Simulation summary

ZrPt<sub>2</sub>Se<sub>6</sub> (P-3m1, trigonal) was studied in PBE+D3(BJ), where its computed band gap equals 0.00 eV.
Within GGA-PBEsol, MnFe<sub>2</sub>Pd<sub>4</sub>Ni<sub>5</sub> (P4mm, tetragonal) (-3.6% biaxial strain in the (110) plane, other dimensions held) is found to have a computed band gap of 0.00 eV.
Within PW91, ordered Mg<sub>0.5</sub>Cd<sub>0.5</sub>Te<sub>0.75</sub>Se<sub>0.25</sub> (C2, monoclinic) is found to have a computed band gap of 1.58 eV.
CSi<sub>3</sub> (R3m, rhombohedral) (+2.4% biaxial strain in the (0001) plane) was studied in GGA-PBE, where its computed band gap equals 0.00 eV.
ordered In<sub>0.25</sub>Ga<sub>0.625</sub>Al<sub>0.125</sub>N (P3m1, trigonal) was studied in GGA-PBE, where its computed band gap equals 0.59 eV.
Sc<sub>6</sub>InN<sub>7</sub> (Immm, orthorhombic) (+4.5% shear strain between [100] and [001]) was studied in LDA, where its computed band gap equals 0.22 eV.
Rb<sub>2</sub>CdSeSO<sub>6</sub> (R-3m, rhombohedral) was studied in LAK, where its computed band gap equals 4.20 eV.
ordered Si<sub>0.5</sub>Ge<sub>0.5</sub>ZrO<sub>4</sub> (Pmm2, orthorhombic) (at 0.5 GPa) was studied in HSE06@PBE, where its computed band gap equals 3.12 eV.